| Compound | Symmetry | Case | Method | Remark | Result |
|---|---|---|---|---|---|
| Pb2ZrSnO6 | Amm2, no. 38 | under biaxial strain of -1.5% in the (100) plane | DFT (PBEsol) | - | hole effective mass (harmonic mean over directions) 0.579 m₀; energy relative to the unstrained structure 6.340 meV/atom; mean in-plane stress (negative in compression) -4.723 GPa |
| NaMnVF6 | P42nm, no. 102 | - | PBE+U | - | magnetization M 0.78 Bohr magnetons per atom |
| SrBaZr2O6 | I-42m | - | MACE-MPA-0 (machine-learned potential) | - | enthalpy of formation -3.38 eV atom⁻¹ |
| Mn4HgPb | P-6m2, no. 187 | - | DFT (LDA) | not the ground state | theoretical E_g 0.00 eV |
| LiAuO | Fddd | at 5 GPa | DFT (PBE) | - | CBM effective mass 0.10 m₀ |
| NbReS2Se2 | P3m1, no. 156 | - | PBE+D3(BJ) | - | volume per atom 18.9 Å^3/atom |
| ordered Hf0.75Ti0.25O2 | Immm, no. 71 | +3% axial strain in the [100] direction | PET-OMat-S (machine-learned potential) | - | energy relative to the unstrained structure 12.12 meV/atom; uniaxial stress (tension positive) 10.42 GPa |
| H2NiO2 | P3m1, no. 156 | - | DFT (LDA) | not the ground state | magnetization M 0.40 Bohr magnetons per atom |